Compound	Symmetry	System	Functional	Remark	Result
Cu16MnFe8Si7Se32	C2	-	DFT-r2SCAN	-	mass density 5.21 g cm⁻³; energy above the convex hull of competing phases 31 meV/atom; atomization energy per atom 3.76 eV per atom; density of states at the Fermi level 0.22 per eV per atom
BiInS₂	P2₁/m, monoclinic	-	DFT-HSE06	-	calculated bandgap 0.24 eV
Zr7Ta8ReC16	P-1	-	DFT-PBEsol	-	elastic shear modulus 205 GPa; modulus of elasticity 498 GPa
ZrPtAl	P6̄2m, hexagonal	-	r2SCAN+rVV10	-	bulk modulus B 169 GPa
HoNiAl	P6̄2m, hexagonal	(112̄1)-oriented surface, treated as non-magnetic	DFT-r2SCAN	-	γ_surf 1.45 J m-2
Sc₆Sb₅Se	C2/m, monoclinic	(131)-oriented surface	DFT-r2SCAN	-	γ_surf 0.54 J m-2
β-SiB₃	-	Fe dopant on a Si site (Fe_Si)	the study of a defect (r2SCAN, against HSE06's band edges)	-	formation energy of the defect with the Fermi level at mid-gap, under growth conditions that favour it 2.64 eV
PbIn₂S₄	Pnma, orthorhombic	-	DFT-r2SCAN	-	calculated bandgap 1.73 eV
bixbyite In₂O₃	Ia3̄, cubic	Fe in an interstitial position (Feᵢ)	DFT-r2SCAN	with the framework broken	Fe binding energy (one added atom) -3.08 eV
AlSiCN	Pmn2₁, orthorhombic	(010)-oriented surface	HSE06, as a correction to r2SCAN+rVV10	from the mean of two faces 0.8 eV apart	HSE06 E_vac − E_VBM at the most stable surface 6.07 eV; HSE06 electron affinity 1.98 eV
Ag₂PbHgSeS₃	Cm, monoclinic	-	r2SCAN+rVV10	-	elastic shear modulus 11 GPa; modulus of elasticity 30 GPa
Mg₂HgSe₃	Cc, monoclinic	neutral Mg vacancy (V_Mg), Mg-rich growth conditions	DFT-r2SCAN	-	E_f 4.83 eV
Sr₅O₄	I4/m, tetragonal	(001)-oriented surface	DFT-r2SCAN	-	γ_surf 0.41 J m-2
double perovskite NiMnSc₂O₆	-	neutral O vacancy (V_O)	r2SCAN+U	-	net moment change per monovacancy (ΔM_vac) 2 μB
Y3Tl	Pm-3m	(111) surface	DFT-r2SCAN	-	adsorption energy of the undissociated NH₃ molecule with the r²SCAN meta-GGA -0.96 eV
Ag₂BeSiS₄	Pc, monoclinic	-	DFT-HSE06	-	calculated bandgap 3.55 eV
pyrochlore Sm₂Ti₂O₇	-	-	DFT-r2SCAN	-	mass density 6.31 g cm⁻³; energy above the convex hull of competing phases 28 meV/atom
Mg₇NiO₈	P4/mmm, tetragonal	-	r2SCAN+U	-	heat of formation -2.83 eV per atom
beta-Pb₃V₂O₈	-	-	DFT-HSE06	-	calculated bandgap 4.14 eV
NaRh6B4	P6/mmm	(10-10) surface	DFT-r2SCAN	-	adsorption energy of the undissociated CH₄ molecule with the r²SCAN meta-GGA -0.29 eV
W₅FeB₁₈	P3m1, trigonal	-	DFT-r2SCAN	-	elastic shear modulus 214 GPa; modulus of elasticity 506 GPa
Th₄C₂O	C2/m, monoclinic	-	DFT-r2SCAN	-	heat of formation -1.08 eV per atom
HgIn₄Te₂Se	P2/m, monoclinic	-	r2SCAN+rVV10	-	E_surf for the lowest-energy termination of the most easily formed face 0.35 J m-2; WF of the most easily formed facet in its most stable termination 4.10 eV
ZrAsSe	P4/nmm, tetragonal	-	DFT-r2SCAN	-	magnetic moment 0.00 Bohr magnetons per atom
Nb3C	Pmmn	-	r2SCAN, quasi-harmonic to first order	-	average linear CTE at room temperature (r2SCAN) 5.1 ×10⁻⁶ K⁻¹; r2SCAN average linear TEC in the range 300–1000 K 5.7 ×10⁻⁶ K⁻¹; average Grüneisen parameter at room temperature (r2SCAN) 1.36; thermal pressure coefficient αK_T at room temperature calculated with r²SCAN 3.08 MPa/K
SbSe₂	C2/m, monoclinic	start: r²SCAN, carriers: holes	G0W0@r2SCAN, with spin-orbit coupling where it matters, at 300 K	-	p-type DOS effective mass m_d* at the G₀W₀ level 0.82 m₀
Ag₂CdSnSe₃S	P1, triclinic	-	r2SCAN+rVV10	-	magnetic moment 0.00 Bohr magnetons per atom
Ag₂CuAsTe₄	I4̄, tetragonal	-	r2SCAN+rVV10	-	magnetic moment 0.00 Bohr magnetons per atom
Ca₅Sn₂	Cccm, orthorhombic	-	DFT-r2SCAN	-	magnetic moment 0.00 Bohr magnetons per atom
Ta₂NbC₂	C2/c, monoclinic	S in an interstitial position (Sᵢ)	DFT-r2SCAN	-	S binding energy (one added atom) -0.17 eV; relaxation volume Ω_rel of an interstitial sulfur atom 13.2 Å^3; change in total magnetic moment of the cell on adding one S atom 0.00 μB
orthorhombic MgSiN2	Pna21	-	r2SCAN+rVV10	-	average volume per atom 10.5 A^3/atom
Pd₅BiAs	R3̄, rhombohedral	treated as non-magnetic	DFT-r2SCAN	-	mass density 11.10 g cm⁻³; atomization energy per atom 3.83 eV per atom; density of states at the Fermi level 0.585 per eV per atom